Simulation summary

| formula | system | method | remark | ¹⁷O QCC (C_Q) [MHz] |
|---|---|---|---|---|
| a-InGaZnO4 | O atom (bonded to 1 In and 2 Ga; 2.66 Å from the defect) at an O vacancy holding one H (charge +1; as H on metal; the missing O was bonded to 3 In and 1 Ga; nearest metals Ga at 1.9 Å, In at 2.2 Å, In at 2.4 Å, In at 2.6 Å and Ga at 3.6 Å) | HSE06 on r2SCAN geometries | such values missed their lab check; a learned potential made the glass | 5.69 |
| amorphous In-Ga-Zn oxide (In:Ga:Zn = 2:1:1) | O atom (bonded to 2 In and 1 Ga; 3.27 Å from the defect) at interstitial H (charge +1; as a hydroxyl; nearest metals In at 2.6 Å, Ga at 2.6 Å, In at 2.7 Å, Ga at 2.8 Å and In at 2.8 Å) | LAK on r2SCAN geometries | such values missed their lab check; a learned potential made the glass | 3.26 |
| amorphous In2O3 | O atom (bonded to 4 In; 3.43 Å from the defect) at an O vacancy holding one H (charge +1; as H on metal; the missing O was bonded to 3 In; nearest metals In at 1.6 Å, In at 2.2 Å, In at 2.4 Å, In at 3.1 Å and In at 3.8 Å) | HSE06 on r2SCAN geometries | such values missed their lab check; a learned potential made the glass; includes a lasting rearrangement of the glass; the sign means little, as η is near 1 | 1.95 |